Calculated properties

r2SCAN meta-GGA run on Cu2GeTe3 (space group Cm), As-for-Ge substitution (As_Ge), on 1 of 5 sublattice sites (remark: doubtful: the average over energy may be far from the value at the Fermi level itself, and can even change the other way) finished: near-Fermi-level density of states (DOS, window half-width ≈ 0.4 eV) = 0.248 states/eV per atom
r2SCAN+SOC run on SrCu2O3 (strontium copper oxide) (space group Cmmm) finished: near-Fermi-level density of states (DOS, window half-width ≈ 0.4 eV) = 0.305 states/eV per atom
r2SCAN meta-GGA run on CaMg5Y4 intermetallic (space group P4/mmm) finished: near-Fermi-level density of states (DOS, window half-width ≈ 0.4 eV) = 0.920 states/eV per atom
optB86b-vdW run on Ta2Pd intermetallic (space group Fmmm) finished: near-Fermi-level density of states (DOS, window half-width ≈ 0.4 eV) = 0.776 states/eV per atom
r2SCAN meta-GGA run on Fe3Co5 (space group R-3m), neutral B interstitial, 32-atom cell finished: near-Fermi-level density of states (DOS, window half-width ≈ 0.4 eV) = 0.611 states/eV per atom, spin polarization near the Fermi level = -55.60 %, net spin magnetic moment per cell = 70.31 Bohr magnetons, largest local spin magnetic moment μ_spin = 3.062 Bohr magnetons
vdW-DF3-opt2 run on Nb5As4 (space group I4/m), W substituting for Nb (12-fold site), 1 in 15 finished: near-Fermi-level density of states (DOS, window half-width ≈ 0.4 eV) = 0.432 states/eV per atom
DFT (PBEsol) run on In4Bi3 (space group R-3), neutral In vacancy (site 2 of 3), 28-atom cell finished: near-Fermi-level density of states (DOS, window half-width ≈ 0.4 eV) = 0.439 states/eV per atom
DFT (PBEsol) run on ZrPd2 (space group I4/mmm), neutral C interstitial, 27-atom cell finished: near-Fermi-level density of states (DOS, window half-width ≈ 0.4 eV) = 0.502 states/eV per atom
r2SCAN+rVV10 run on HfNi3Ge2 (hafnium nickel germanide) (space group P63/mmc), neutral Hf antisite on the Ni site (Hf_Ni) (14-fold site), 36-site supercell finished: near-Fermi-level density of states (DOS, window half-width ≈ 0.4 eV) = 0.552 states/eV per atom
DFT (PBEsol) run on Sc2CrPt9 intermetallic (space group P4/mmm), neutral Pt antisite on the Sc site (Pt_Sc), 24-site supercell finished: near-Fermi-level density of states (DOS, window half-width ≈ 0.4 eV) = 0.905 states/eV per atom, spin polarization near the Fermi level = 23.25 %, net spin magnetic moment per cell = 4.153 Bohr magnetons, largest local spin magnetic moment μ_spin = 2.715 Bohr magnetons
DFT (PBEsol) run on NbMo2RuN4 (niobium molybdenum ruthenium nitride) (space group P3m1), neutral vacant Nb site (Va_Nb), 32-site supercell finished: near-Fermi-level density of states (DOS, window half-width ≈ 0.4 eV) = 0.545 states/eV per atom
r2SCAN meta-GGA run on Ti3WGe4Si4 (space group P2) finished: near-Fermi-level density of states (DOS, window half-width ≈ 0.4 eV) = 0.359 states/eV per atom
DFT-LDA run on Ti2PSb (space group P63/mmc), Cd-for-Sb substitution (Cd_Sb), 12.5% Cd substitution finished: near-Fermi-level density of states (DOS, window half-width ≈ 0.4 eV) = 0.533 states/eV per atom
r2SCAN+SOC run on ScRu6P4 (scandium ruthenium phosphide) (space group P-6m2), neutral vacant Ru site (Va_Ru) (11-fold site), 33-site supercell finished: near-Fermi-level density of states (DOS, window half-width ≈ 0.4 eV) = 0.482 states/eV per atom
HISS run on B2 RuAl, Gd-for-Ru substitution (Gd_Ru), 25% Gd substitution finished: near-Fermi-level density of states (DOS, window half-width ≈ 0.4 eV) = 0.327 states/eV per atom, spin polarization near the Fermi level = 6.82 %, net spin magnetic moment per cell = 7.347 Bohr magnetons, largest local spin magnetic moment μ_spin = 7.117 Bohr magnetons
HSE06+D3(BJ) run on ZrSnPt3Se10 (zirconium tin platinum selenide) (space group P3m1) finished: near-Fermi-level density of states (DOS, window half-width ≈ 0.4 eV) = 0.091 states/eV per atom
SCAN+rVV10 run on Fe3Sn4 intermetallic (space group C2/m), neutral Sn self-interstitial (Sn_i), 28-site supercell finished: near-Fermi-level density of states (DOS, window half-width ≈ 0.4 eV) = 0.475 states/eV per atom, spin polarization near the Fermi level = -4.09 %, net spin magnetic moment per cell = 1.535 Bohr magnetons, largest local spin magnetic moment μ_spin = 2.462 Bohr magnetons
r2SCAN meta-GGA run on NpCuPO (space group P4/nmm), Lu-for-Np substitution (Lu_Np), on 1 of 8 sublattice sites finished: near-Fermi-level density of states (DOS, window half-width ≈ 0.4 eV) = 0.353 states/eV per atom, spin polarization near the Fermi level = 55.02 %, net spin magnetic moment per cell = 21.23 Bohr magnetons, largest local spin magnetic moment μ_spin = 2.870 Bohr magnetons
HSE06 hybrid DFT run on La2PtZn3Ga4 (space group P-4m2), neutral Ga interstitial, 30-atom cell finished: near-Fermi-level density of states (DOS, window half-width ≈ 0.4 eV) = 0.277 states/eV per atom
r2SCAN meta-GGA run on Pd7SnSb2 (space group I4/mmm) finished: near-Fermi-level density of states (DOS, window half-width ≈ 0.4 eV) = 0.353 states/eV per atom
DFT (PBEsol) run on Ag2Zn2Sn intermetallic (space group P4/mbm) finished: near-Fermi-level density of states (DOS, window half-width ≈ 0.4 eV) = 0.299 states/eV per atom
r2SCAN meta-GGA run on SnSeTe (space group P21/m) finished: near-Fermi-level density of states (DOS, window half-width ≈ 0.4 eV) = 0.243 states/eV per atom
optB88-vdW run on Sc3CoAl3Sn2 intermetallic (space group P31m), In-for-Al substitution (In_Al), on 1 of 9 sublattice sites finished: near-Fermi-level density of states (DOS, window half-width ≈ 0.4 eV) = 0.479 states/eV per atom
DFT-LDA run on NbMo3C2N2 (space group P-6m2), neutral C-on-N antisite, 32-atom cell finished: near-Fermi-level density of states (DOS, window half-width ≈ 0.4 eV) = 0.291 states/eV per atom